Calculated properties

[r2SCAN] orthorhombic magnesium silicon nitride, temperature: 300, grain: 1000: lattice thermal conductivity along the c axis at 300 K (BTE, r2SCAN) = 60.42 W/m·K [experiment: thermal conductivity 21.9 W/(m K) (ceramic)]
[PBEsol] CrB-type NbB (Cmcm): mass density = 7.67 g cm⁻³, energy relative to the most stable decomposition products = -45 meV atom⁻¹, density of states at the Fermi energy = 0.24 per eV per atom [experiment: density 7.6 g/cm³ (orthorhombic, theoretical density)]
[the Boltzmann equation for a metal (on r²SCAN's electron-phonon coupling, with PBEsol's spin-orbit correction)] TaAlGe (Fdd2): electron λ_mfp (300 K, r2SCAN, any SOC correction applied) = 10.4 nm, intrinsic (phonon-limited) resistivity ρ at 300 K = 18.98 micro-ohm cm, ρ(300 K) for 8 nm × 8 nm wire (r2SCAN, SOC-corrected where applicable) = 37.0 micro-ohm cm, r2SCAN Drude scattering time τ of electrons at 300 K, including any SOC correction = 13.5 fs, ρ_max/ρ_min over directions (r2SCAN, SOC-corrected where applicable) = 1.13, phonon-limited resistivity at 300 K along the most conductive direction (r2SCAN, with any spin-orbit correction) = 18.04 micro-ohm cm
[r²SCAN+rVV10] Ba5Bi3O (I4/mcm): bulk modulus B0 = 29 GPa